DFT results

formula  space group  system  theory  remark  result
monoclinic LaBiO2S  P21/m  -  GGA-PBEsol  -  Voigt–Reuss–Hill shear modulus 24.56 GPa; Hill Young's modulus EH 66.86 GPa; Γ-point frequency of the computational cell's topmost phonon branch 442.2 cm-1; Voigt-Reuss-Hill Poisson ratio ν_VRH 0.361; longitudinal wave speed cL in a polycrystal 4.030 km/s; transverse sound velocity vt of the polycrystalline aggregate 1.880 km/s
Fr4BiAsSb4  Fmm2  -  r²SCAN  -  formation energy per atom -0.5 eV per atom
orthorhombic Ba2Pt2SnSbGe4  Amm2  -  HSE03+SOC  -  calculated bandgap energy 0.0 eV
cubic MgZn3Se4  P-43m  -  GGA-PBEsol  -  effective mass of electrons 0.11 m₀
RbCsMgBr2Cl2  I4mm  -  PET-OMat-S (machine-learned potential)  -  bulk modulus K 15 GPa
K2CuF2Br2  C2/m  -  MACE-MPA-0 (machine-learned potential)  without LO-TO splitting  highest optical phonon frequency at Γ 458 cm-1
monoclinic SrGa4O7  C2/c  uniaxially strained by -0.8% along [001]  N12-SX  -  calculated Eg (direct) 4.588 eV
orthorhombic CsHO  Cmc21  (001) plane strained biaxially by -1.5%  MACE-MPA-0 (machine-learned potential)  without LO-TO splitting  highest optical phonon frequency at Γ 3547 cm-1
cubic PbNbO3  Pm-3m  -  PBEsol+DMFT  -  calculated bandgap energy 0.0 eV
trigonal Sn3Ge4C  P3m1  1.5 GPa  GFN1-xTB (tight binding)  without LO-TO splitting  highest optical phonon frequency at Γ 676 cm-1
rhombohedral Ba2PdGa  R3m  -  SevenNet-l3i5 (machine-learned potential)  -  lowest Γ-point phonon frequency excluding acoustic modes (imaginary reported as negative) 36.74 cm-1
tetragonal SrCa3S4  P4/mmm  uniaxially strained by +0.75% along [110]  GGA-PBEsol  -  average volume per atom 24 Å³ per atom